DFT results

HSE06 gives Cd on the Al site in Al7BN8 [Cm, monoclinic] (ordered alloy, Wyckoff 4b, NN: 4 N, d_avg = 1.90 Å, Δμ_i = 0 vs. pure elements) (remark: not checked against measurements) a formation energy for E_F in the middle of the band gap of 4.79 eV, an energetically most favorable charge state, Fermi level halfway between VBM and CBM of -1 e and a formation energy (charge -1, Fermi level at VBM) of 7.31 eV.

HSE06 predicts that an interstitial Ni atom in magnesium aluminium oxide spinel (chemical potentials referenced to the elemental phases) (remark: a lower state may be missing; a hybrid suits this metal reservoir poorly; not checked against measurements) has a formation energy for E_F in the middle of the band gap of 3.92 eV, an energetically most favorable charge state, Fermi level halfway between VBM and CBM of 2 e, a formation energy (charge +3, Fermi level at VBM) of -3.41 eV, a formation energy (charge +2, Fermi level at VBM) of -3.26 eV, a formation energy (charge +1, Fermi level at VBM) of 0.69 eV and a formation energy (charge 0, Fermi level at VBM) of 6.00 eV.

rev-vdW-DF2 with HSE06 band edges predicts that Rh on the Al site in Al3N4Y [Cm, monoclinic] (ordered compound, not a random alloy, Wyckoff site 2a, 4 × N at d_avg = 1.95 Å, Δμ_i = 0 for every element i (relative to the pure element)) (remark: not checked against measurements) has a formation energy for E_F in the middle of the band gap of 5.47 eV and an energetically most favorable charge state, Fermi level halfway between VBM and CBM of 0.00 e.

r2SCAN+rVV10 with HSE06 band edges gives Co on the Sb site in tellurantimony (antimony tritelluride) (chemical potentials referenced to the elemental phases) (remark: an unsure finite-size correction; not checked against measurements) a formation energy for E_F in the middle of the band gap of 0.53 eV and an energetically most favorable charge state, Fermi level halfway between VBM and CBM of -2 e.

rev-vdW-DF2 with HSE06 band edges gives Er on the Al site in ordered Ga0.5Al0.5Sb [P-4m2, tetragonal] (ordered structure, atoms exchanged with the bulk elements) (remark: the guest's 4f shell is frozen; not checked against measurements) a formation energy for E_F in the middle of the band gap of 0.36 eV and an energetically most favorable charge state, Fermi level halfway between VBM and CBM of 0.00 e.

r2SCAN with HSE06 band edges gives Ni on Al's site in InAl3As4 [P-43m] (an ordered alloy, with the pure elements as reservoirs) (remark: not checked against measurements) a formation energy for E_F in the middle of the band gap of 1.98 eV and an energetically most favorable charge state, Fermi level halfway between VBM and CBM of -1 e.

HSE06 predicts that vanadium on the Y site in trigonal yttrium oxide fluoride (chemical potentials referenced to the elemental phases) (remark: a hybrid suits this metal reservoir poorly; not checked against measurements) has a formation energy for E_F in the middle of the band gap of 3.67 eV, an energetically most favorable charge state, Fermi level halfway between VBM and CBM of 0.00 e, a formation energy (charge +2, Fermi level at VBM) of -1.66 eV, a formation energy (charge +1, Fermi level at VBM) of 0.60 eV, a formation energy (charge 0, Fermi level at VBM) of 3.67 eV and a formation energy (charge -1, Fermi level at VBM) of 8.50 eV.

HSE06 predicts that Ru on the Ge site in rutile germanium oxide (chemical potentials referenced to the elemental phases) (remark: a hybrid suits this metal reservoir poorly; not checked against measurements) has a formation energy for E_F in the middle of the band gap of 1.97 eV, an energetically most favorable charge state, Fermi level halfway between VBM and CBM of 0.00 e, a formation energy (charge +1, Fermi level at VBM) of 1.07 eV, a formation energy (charge 0, Fermi level at VBM) of 1.97 eV and a formation energy (charge -1, Fermi level at VBM) of 4.88 eV.

r2SCAN with HSE06 band edges gives an interstitial Au atom in PbZrO3 (lead zirconium oxide) [Pbam, orthorhombic] (chemical potentials referenced to the elemental phases) (remark: a lower state may be missing; not checked against measurements) a formation energy for E_F in the middle of the band gap of 2.87 eV and an energetically most favorable charge state, Fermi level halfway between VBM and CBM of 1 e.

rev-vdW-DF2 with HSE06 band edges predicts that interstitial K in Al8SbAs7 [F-43m] (an ordered alloy, with the pure elements as reservoirs) (remark: a lower state may be missing; not checked against measurements) has a formation energy for E_F in the middle of the band gap of 2.18 eV and an energetically most favorable charge state, Fermi level halfway between VBM and CBM of 1 e.